Calculated properties

When the aqueous cleavage of the Si-O bond of SiF-O at a corner of the prism Si6O9, on the edge between its two triangles, whose other corners bear H (a cluster model of SiO2) by HF2⁻ (3 additional explicit H₂O, etchant at 1 mol L⁻¹, associative reaction path) is calculated with ωB97M-V/C-PCM//B3LYP-D4 (remark: this method missed its lab check; the change with temperature is unreliable), the log10 of the Eyring rate constant per bond (s⁻¹) at 80 °C and 1 M etchant is 5.2. We ran r2SCAN-D4/SMD//B3LYP-D4 on aqueous-phase Si–F hydrolysis of Si(OH)$_{3}$-F by H2O (+2 explicit H2O, pure H2O, associative) (remark: this method missed its lab check; the change with temperature is unreliable) and found that its log10 of the pseudo-first-order Eyring rate constant per bond in s⁻¹ at 80 °C in pure water is 1.5 and its log10 of the pseudo-first-order Eyring rate constant per bond in s⁻¹ at 160 °C in pure water is 1.8. When the attack of H$_{3}$PO$_{4}$(aq) that breaks the Si–N bond of SiF$_{3}$-NHSiH$_{3}$ (a cluster representing silicon nitride) (no further explicit waters, etchant at 1 mol/L, associative path) is calculated with DLPNO-CCSD(T)/CBS//B3LYP-D4 plus ωB97M-V/SMD solvation (remark: this method missed its lab check; the change with temperature is unreliable; ωB97M-V's Si-N barriers are far below those from measured etch rates), the log10 of the Eyring rate constant per bond (s⁻¹) at 80 °C and 1 M etchant is 5.7 and the log10 of the Eyring rate constant per bond (s⁻¹) at 160 °C and 1 M etchant is 5.4. When Si–N bond scission by N(CH3)4⁺/OH⁻ in water for the Si(OH)3-NHSi(OH)3 cluster model of silicon nitride (3 further explicit waters, etchant at 1 mol/L, its parts already together, associative path) is calculated with ωB97M-V/C-PCM//B3LYP-D4 (remark: this method missed its lab check; the change with temperature is unreliable; ωB97M-V's Si-N barriers are far below those from measured etch rates), the per-bond log10 TST rate (rate in s⁻¹) for 1 M preassociated etchant at T = 80 °C is 4.5. We ran ωB97M-V/C-PCM//B3LYP-D4 on the Si–O bond-breaking step in the wet etching of SiO$_{2}$ (modeled by the Si(OSiH$_{3}$)(OH)F-OSiH$_{3}$ cluster) by aqueous HF with H$_{3}$PO$_{4}$ (3 additional explicit water molecules, 1 M preassociated etchant, associative pathway) (remark: this method missed its lab check; the change with temperature is unreliable) and found that its per-bond log10 TST rate (rate in s⁻¹) for 1 M preassociated etchant at T = 80 °C is 4.0 and its per-bond log10 TST rate (rate in s⁻¹) for 1 M preassociated etchant at T = 160 °C is 3.7. We ran LC-ωPBE-D3(BJ)/SMD//B3LYP-D4 on hydrolytic cleavage of the germanium–silicon bond of the SiGe model compound Ge(SiH$_{3}$)(OH)$_{2}$-SiH$_{3}$ by H2O in an aqueous medium (microsolvated with 1 extra H2O, in neat H2O, adduct-free direct route) (remark: this method missed its lab check; the change with temperature is unreliable; ωB97M-V's barriers for Ge and SiGe are far above those from measured etch rates) and found that its log10 of the pseudo-first-order Eyring rate constant per bond in s⁻¹ at 80 °C in pure water is -14.6 and its log10 of the pseudo-first-order Eyring rate constant per bond in s⁻¹ at 160 °C in pure water is -10.7. We ran ωB97M-V/C-PCM//B3LYP-D4 on the aqueous cleavage of the Si-Si bond of Si(OH)3-SiH(SiH3)2 (a cluster model of silicon) by HF2⁻ (3 further explicit waters, etchant at 1 mol/L, associative path) (remark: this method missed its lab check; the change with temperature is unreliable) and found that its log10 of the Eyring rate constant per bond (s⁻¹) at 80 °C and 1 M etchant is 4.1. We ran r2SCAN-D4/SMD//B3LYP-D4 on the aqueous cleavage of the Ge-O bond of Ge(GeH3)3-OGeH3 (a cluster model of germanium's native oxide) by H3PO4 (3 further explicit waters, etchant at 1 mol/L, associative path) (remark: this method missed its lab check; the change with temperature is unreliable) and found that its log10 of the Eyring rate constant per bond (s⁻¹) at 80 °C and 1 M etchant is 1.8 and its log10 of the Eyring rate constant per bond (s⁻¹) at 160 °C and 1 M etchant is 2.1.